Simulation summary

According to r2SCAN, monoclinic Au2Cu2Ge (space group C2/m) (remark: elastically unstable) has an elastic constant (C44) of 8.1 GPa, an elastic constant (C55) of 19.8 GPa, an elastic constant (C66) of 17.9 GPa, an elastic constant (C15) of -8.1 GPa, an elastic constant (C25) of -21.3 GPa and an elastic constant (C35) of 3.9 GPa.
According to r2SCAN, monoclinic Pt2Ca8Sb (space group C2/m) has a formation energy of -0.67 eV per atom.
According to r2SCAN+rVV10, trigonal InZnNaCl6 (space group P-31c) has a mean Bader basin volume (Na) of 9.3 Å³, a mean Bader basin volume (Zn) of 10.2 Å³, a mean Bader basin volume (In) of 13.5 Å³ and a mean Bader basin volume (Cl) of 29.8 Å³.
At the r2SCAN level, tetragonal Ni2HoGe2 (space group I4/mmm) shows a bulk modulus of 133 GPa.
At the r2SCAN+rVV10 level, orthorhombic Pu2NiRbSe4 (space group Cmcm) shows a computed band gap of 0.00 eV.
At the r2SCAN level, YZn5 (space group P6/mmm) shows a plasma frequency of 5.95 eV, a rms Fermi velocity of 7.86 ×10⁵ m/s, a resistivity times mean free path of 11.5 ×10⁻¹⁶ Ω m², a lowest plasma frequency of 5.19 eV, a highest plasma frequency of 6.30 eV and a resistivity times mean free path along best axis of 10.4 ×10⁻¹⁶ Ω m².
At the r2SCAN level, Sc8CuSe3 (space group Pm) shows a formation energy of -0.96 eV per atom.
According to r2SCAN, orthorhombic AlAg5Pd6 (space group Cmmm) has a resistivity times mean free path along worst axis of 17.7 ×10⁻¹⁶ Ω m².
According to r2SCAN, alpha-MnTe has a mean Bader charge (Mn) of 1.01 e and a mean Bader charge (Te) of -1.01 e.
At the r2SCAN level, tetragonal Al3Pt4MgSr2 (space group P-4m2) shows a states at the Fermi level of 0.40 per eV per atom.
At the r2SCAN+rVV10 level, orthorhombic NbK3Se4 (space group Pnma) shows an energy above hull of 0.0 meV/atom, a cohesive energy of 3.86 eV/atom and a density of 3.43 g/cm³.
According to r2SCAN, monoclinic ZrSc5N6 (space group C2/m) has an elastic constant (C44) of 170 GPa, an elastic constant (C55) of 170 GPa, an elastic constant (C66) of 173 GPa, an elastic constant (C15) of 5.7 GPa, an elastic constant (C25) of -5.1 GPa and an elastic constant (C35) of 0.6 GPa.
According to r2SCAN, tetragonal Pd2Ca5Sb (space group I4/mcm) has a computed band gap of 0.00 eV.
At the r2SCAN level, tetragonal ZnRhSrGe2 (space group I-4m2) shows a volume of 19.4 Å³ per atom.
At the r2SCAN level, Y3Fe2Co6Ni (space group R-3m) shows a nearest neighbours (Fe–Co) of 2.41 Å, a nearest neighbours (Co–Ni) of 2.51 Å, a nearest neighbours (Y–Fe) of 2.92 Å and a nearest neighbours (Y–Co) of 2.93 Å.
According to r2SCAN, Y8IrAg2 (space group C2/m) has a volume of 27.2 Å³ per atom.
At the r2SCAN level, tetragonal SnGaAg2Ba (space group P4/nmm) shows a nearest neighbours (Ag–Ga) of 2.66 Å, a nearest neighbours (Ag–Sn) of 2.91 Å and a nearest neighbours (Ba–Ag) of 3.57 Å.
According to r2SCAN+rVV10, C6H4Cl2MnN2 (space group P21/c) has an elastic constant (C44) of 11.2 GPa, an elastic constant (C55) of 1.8 GPa, an elastic constant (C66) of 0.1 GPa, an elastic constant (C15) of -1.1 GPa, an elastic constant (C25) of 0.2 GPa and an elastic constant (C35) of -3.9 GPa.
At the r2SCAN level, orthorhombic Al4AuY (space group Cmcm) shows a reflectance (450 nm) of 62 %, a reflectance (550 nm) of 61 %, a reflectance (633 nm) of 62 % and a reflectance (650 nm) of 61 %.
At the r2SCAN level, V5MnRu2 (space group I4/mmm) shows an interband ε2 (0.5 eV) of 65, an interband ε2 (0.75 eV) of 42, an interband ε2 (1 eV) of 39, an interband ε2 (1.25 eV) of 37, an interband ε2 (1.5 eV) of 35 and an interband ε2 (2 eV) of 42.
According to r2SCAN, V6Ru5Pt (space group Cmmm) has a volume of 13.7 Å³ per atom.
At the r2SCAN level, hexagonal Co7Sm2B3 (space group P6/mmm) shows an electrons per atom (filled shells, Sm 5d) of 2.4, a band centre from the Fermi level (filled shells, Sm 5d) of -2.89 eV, an electrons per atom (filled shells, Co 3d) of 7.8, a band centre from the Fermi level (filled shells, Co 3d) of -2.35 eV, an electrons per atom (filled shells, B 2p) of 2.6 and a band centre from the Fermi level (filled shells, B 2p) of -3.93 eV.
According to HSE06, orthorhombic UFeCsSe3 (space group Cmcm) has a computed gap of one spin of 2.86 eV.
At the r2SCAN level, LiTb5Sn3 (space group P63/mcm) shows a permittivity at 633 nm (ε1) of 2.5 and a permittivity at 633 nm (ε2) of 16.